Formula, Method, Remark, Result
ZrNi on 6H-SiC(000-1), r²SCAN with HSE06 band edges, this method failed its lab check, n-type SBH 1.74 eV; p-type SBH 1.17 eV
Pb(111) on a SiO2(0001) (quartz type) substrate, r²SCAN+rVV10 with HSE06 band edges, -, n-type SBH 1.98 eV
YRh2 in contact with AlN(000-1), r²SCAN with HSE06 band edges, this method failed its lab check, n-type SBH 1.79 eV; p-type SBH 3.81 eV
VPt2 in contact with 6H-SiC(000-1), r²SCAN with HSE06 band edges, this method failed its lab check, n-type SBH 0.74 eV; p-type SBH 2.17 eV
Er2Pt in contact with AlN(000-1), r²SCAN with HSE06 band edges, this method failed its lab check; 4f levels left out, n-type SBH 1.99 eV; p-type SBH 3.61 eV
Pm-3m ScAl3(100) on top of F-43m AlSb(100), r²SCAN+rVV10 with HSE06 band edges, this method failed a lab check: a barrier's change between two metals on one substrate, n-type SBH 1.03 eV; p-type SBH 0.52 eV
"Hf5Si3 in contact with Si(001), with interfacial S", r²SCAN with HSE06 band edges, this method failed its lab check, n-type SBH 0.29 eV; p-type SBH 0.83 eV
P4/mbm Hf3Ge2(110) on Fm-3m CaF2(111), r²SCAN+rVV10 with HSE06 band edges, this method failed a lab check: a barrier's change between two metals on one substrate, n-type SBH 2.23 eV; p-type SBH 7.26 eV
Ti5Ge3 in contact with InGaAs2(001), r²SCAN with HSE06 band edges, this method failed a lab check: a barrier's change between two contacts on one III–V crystal; this method failed a lab check: a barrier's change between two nitrides or other such compounds on Si or Ge, n-type SBH 0.07 eV; p-type SBH 0.45 eV
I4/mmm Pt2Si(112) on top of P63mc ZnO(11-20), r²SCAN+rVV10 with HSE06 band edges, this method failed a lab check: a barrier's change between two metals on one substrate, n-type SBH 0.35 eV; p-type SBH 2.17 eV
ScIn3 in contact with AlGaSb2(110), r²SCAN with HSE06 band edges, this method failed its lab check, n-type SBH 0.28 eV; p-type SBH 0.57 eV
Cmcm CaAg(001) on top of R-3 MgPSe3(0001), r²SCAN+rVV10 with HSE06 band edges, this method failed a lab check: a barrier's change between two metals on one substrate, n-type SBH 1.05 eV; p-type SBH 1.95 eV